1. α-cristobalite SiO2(101) with 2.4 trimethylsilyl-capped oxygen atoms and 2.4 OH groups per nm², band of the Si-O stretch of OH bonded to Si (mixed with the motion of the slab's own bonds; one mode per cell) at the reacting site before the step O-H* + SiMe3(NMe2) → O-SiMe3* + HNMe2, 1.6 nm² surface cell: GGA-PBEsol (remark: not checked against measurements; one of several forms of this termination; rough, from few k-points) in-plane IR intensity per cell (x + y) 100 km/mol